tetragonal (P42/nmc) HfO2 with Sc on 6.25% of the cation sites and compensating vacancies on 1.56% of the O sites, clamped to the polar phase's (111) plane at -2% biaxial strain, in its own lowest orientation, one quasi-random Hf30Sc2O63 cell; r2SCAN+rVV10 (remark: the tetragonal cell is distorted, and is tetragonal only on average); effective coordination number of Sc: 6.2; average bond length l<sub>av</sub> of Sc: 2.154 Å; effective coordination number of Hf: 6.5; average bond length l<sub>av</sub> of Hf: 2.127 Å; effective coordination number of O: 3.3; average bond length l<sub>av</sub> of O: 2.129 Å
layered h-AlN (constrained flat) with 33.3% Sc on the cation sublattice and the dopants successively filling adjacent c-planes, fully relaxed Al<sub>32</sub>Sc<sub>16</sub>N<sub>48</sub> supercell; r2SCAN+rVV10; effective coordination number of Sc: 4.6; average bond length l<sub>av</sub> of Sc: 2.070 Å; effective coordination number of Al: 4.8; average bond length l<sub>av</sub> of Al: 2.002 Å; effective coordination number of N: 4.7; average bond length l<sub>av</sub> of N: 2.022 Å
monoclinic P21/c Hf<sub>0.5</sub>Zr<sub>0.5</sub>O<sub>2</sub> with 6.25% cation-site Sc doping and 1.56% of O sites vacant for charge compensation, Hf<sub>15</sub>Zr<sub>15</sub>Sc<sub>2</sub>O<sub>63</sub> SQS supercell, one configuration, matched to the polar phase's (111) plane at 0% biaxial strain, own lowest-energy orientation; r2SCAN+rVV10 (remark: the monoclinic phase is strongly distorted); effective coordination number of Sc: 5.7; average bond length l<sub>av</sub> of Sc: 2.122 Å; effective coordination number of Hf: 6.2; average bond length l<sub>av</sub> of Hf: 2.113 Å; effective coordination number of Zr: 6.2; average bond length l<sub>av</sub> of Zr: 2.131 Å
P42/nmc-phase ZrO<sub>2</sub> whose cation sites are 6.25% Sc and whose O sites are 1.56% vacant, the vacancies compensating the dopant, Zr<sub>30</sub>Sc<sub>2</sub>O<sub>63</sub> SQS supercell, one configuration, matched to the polar phase's (111) plane at -3% biaxial strain, own lowest-energy orientation; r2SCAN+rVV10 (remark: the tetragonal cell is distorted, and is tetragonal only on average); effective coordination number of Sc: 6.0; average bond length l<sub>av</sub> of Sc: 2.134 Å; effective coordination number of Zr: 6.4; average bond length l<sub>av</sub> of Zr: 2.137 Å; effective coordination number of O: 3.3; average bond length l<sub>av</sub> of O: 2.138 Å
HfO<sub>2</sub> in the orthorhombic Pbcn structure with 6.25% Sc on the cation sublattice and 1.56% charge-compensating vacancies on the O sublattice, stress-free, Hf<sub>30</sub>Sc<sub>2</sub>O<sub>63</sub> SQS supercell, one configuration; r2SCAN+rVV10; effective coordination number of Sc: 5.4; average bond length l<sub>av</sub> of Sc: 2.079 Å; effective coordination number of Hf: 5.8; average bond length l<sub>av</sub> of Hf: 2.078 Å; effective coordination number of O: 2.9; average bond length l<sub>av</sub> of O: 2.078 Å
polar orthorhombic ZrO<sub>2</sub> (space group Pca2_1) with 9.38% of the cations replaced by Sc and 9.38% by V, stress-free, Zr<sub>26</sub>Sc<sub>3</sub>V<sub>3</sub>O<sub>64</sub> SQS supercell, one configuration; r2SCAN+rVV10; effective coordination number of Sc: 6.2; average bond length l<sub>av</sub> of Sc: 2.138 Å; effective coordination number of Zr: 6.5; average bond length l<sub>av</sub> of Zr: 2.133 Å; effective coordination number of V: 4.3; average bond length l<sub>av</sub> of V: 1.811 Å
monoclinic P21/c ZrO<sub>2</sub> with 6.25% cation-site Sc doping and 1.56% of O sites vacant for charge compensation, stress-free, Zr<sub>30</sub>Sc<sub>2</sub>O<sub>63</sub> SQS supercell, one configuration; r2SCAN+rVV10; effective coordination number of Sc: 6.2; average bond length l<sub>av</sub> of Sc: 2.129 Å; effective coordination number of Zr: 6.6; average bond length l<sub>av</sub> of Zr: 2.139 Å; effective coordination number of O: 3.4; average bond length l<sub>av</sub> of O: 2.139 Å
antipolar o-Hf<sub>0.5</sub>Zr<sub>0.5</sub>O<sub>2</sub> (Pbca) with 6.25% of cation sites occupied by Sc and 6.25% by Ta, stress-free, Hf<sub>14</sub>Zr<sub>14</sub>Sc<sub>2</sub>Ta<sub>2</sub>O<sub>64</sub> SQS supercell, one configuration; r2SCAN+rVV10; effective coordination number of Sc: 6.8; average bond length l<sub>av</sub> of Sc: 2.163 Å; effective coordination number of Hf: 6.8; average bond length l<sub>av</sub> of Hf: 2.133 Å; effective coordination number of Zr: 6.8; average bond length l<sub>av</sub> of Zr: 2.145 Å
scandium-doped Hf<sub>0.25</sub>Zr<sub>0.75</sub>O<sub>2</sub> in the polar Pca2_1 phase, Sc on 6.25% of cation sites with compensating V_O on 1.56% of O sites, stress-free, Zr<sub>23</sub>Hf<sub>7</sub>Sc<sub>2</sub>O<sub>63</sub> SQS supercell, one configuration; r2SCAN+rVV10; effective coordination number of Sc: 6.2; average bond length l<sub>av</sub> of Sc: 2.138 Å; effective coordination number of Zr: 6.7; average bond length l<sub>av</sub> of Zr: 2.144 Å; effective coordination number of Hf: 6.6; average bond length l<sub>av</sub> of Hf: 2.125 Å
P42/nmc-phase HfO<sub>2</sub> whose cation sites are 12.5% Sc and whose O sites are 3.12% vacant, the vacancies compensating the dopant, Hf<sub>28</sub>Sc<sub>4</sub>O<sub>62</sub> SQS supercell, one configuration, matched to the polar phase's (001) plane at -2% biaxial strain, own lowest-energy orientation; r2SCAN+rVV10 (remark: the tetragonal cell is distorted, and is tetragonal only on average); effective coordination number of Sc: 5.8; average bond length l<sub>av</sub> of Sc: 2.114 Å; effective coordination number of Hf: 6.8; average bond length l<sub>av</sub> of Hf: 2.133 Å; effective coordination number of O: 3.5; average bond length l<sub>av</sub> of O: 2.132 Å
antipolar o-Hf<sub>0.5</sub>Zr<sub>0.5</sub>O<sub>2</sub> (Pbca) doped with 6.25 cat.% Sc and with F on 3.12% of the anion sites, stress-free, Hf<sub>15</sub>Zr<sub>15</sub>Sc<sub>2</sub>O<sub>62</sub>F<sub>2</sub> SQS supercell, one configuration; r2SCAN+rVV10; effective coordination number of Sc: 7.0; average bond length l<sub>av</sub> of Sc: 2.152 Å; effective coordination number of Hf: 6.8; average bond length l<sub>av</sub> of Hf: 2.132 Å; effective coordination number of Zr: 6.8; average bond length l<sub>av</sub> of Zr: 2.147 Å
anatase TiO<sub>2</sub> co-doped with 1 Sc substituting for Ti and 1 interstitial Li per 8 formula units, lowest-energy config. found, stress σ = 0, s.g. P1; r2SCAN+rVV10 (remark: not checked against measurements; functionals give different space groups); effective coordination number of Sc: 5.9; maximum displacement of scandium atoms from their ideal sites: 0.03 Å; maximum displacement of oxygen atoms from their ideal sites: 0.21 Å; mean distance between lithium and its coordinating neighbours: 1.958 Å; minimum first-shell bond length R<sub>min</sub> of Li: 1.920 Å; effective coordination number of Li: 4.7
tetragonal (P42/nmc) HfO2 with Sc on 12.5% of the cation sites and compensating vacancies on 3.12% of the O sites, stress-free, one quasi-random Hf28Sc4O62 cell; r2SCAN+rVV10 (remark: the tetragonal cell is distorted, and is tetragonal only on average); effective coordination number of Sc: 5.8; average bond length l<sub>av</sub> of Sc: 2.123 Å; effective coordination number of Hf: 6.8; average bond length l<sub>av</sub> of Hf: 2.139 Å; effective coordination number of O: 3.5; average bond length l<sub>av</sub> of O: 2.139 Å
perovskite compound LaScO<sub>3</sub>, film orientation: (001), biaxial strain: +1%, SG: P21/m; r2SCAN+rVV10 (remark: not checked against measurements); effective coordination number of Sc: 6; maximum displacement of scandium atoms from their ideal sites: 0.00 Å; maximum displacement of oxygen atoms from their ideal sites: 0.58 Å
rutile TiO2 with 1 Sc for Ti and 1 F for O in 16 formula units, lowest arrangement found, stress-free, space group Cm; r2SCAN+rVV10 (remark: not checked against measurements); effective coordination number of Sc: 6; maximum displacement of scandium atoms from their ideal sites: 0.08 Å; maximum displacement of oxygen atoms from their ideal sites: 0.14 Å; maximum displacement of fluorine atoms from their ideal sites: 0.08 Å
polar orthorhombic ZrO<sub>2</sub> (space group Pca2_1) with 3.12% of the cations replaced by Sc and 3.12% by V, stress-free, Zr<sub>30</sub>ScVO<sub>64</sub> SQS supercell, one configuration; r2SCAN+rVV10; effective coordination number of Sc: 6.6; average bond length l<sub>av</sub> of Sc: 2.158 Å; effective coordination number of Zr: 6.6; average bond length l<sub>av</sub> of Zr: 2.140 Å; effective coordination number of V: 4.8; average bond length l<sub>av</sub> of V: 1.846 Å